First-principles data

Formula, System, Theory, Remark, Isotropic part of the sodium-23 hyperfine tensor [MHz], ²³Na axial hyperfine parameter b (with A∥ = a + 2b) [MHz]
ZB indium phosphide, "Na_In, charge -1, spin 1/2, about C3v symmetry, nucleus: Na with 4 P at 2.66 to 2.79 Å, part of the defect, 2.79 Å from the atom with the most spin", HSE06, the isotropic part lacks core polarization, 1.81, 6.88
periclase (magnesium oxide), "Va_Mg-Na_Mg pair, charge +1, spin 2, about C2v symmetry, nucleus: Na with 6 O at 2.21 to 2.25 Å, part of the defect, 2.25 Å from the atom with the most spin", DD-PBE0 on HSE06 geometries, the isotropic part lacks core polarization, -1.67, -0.41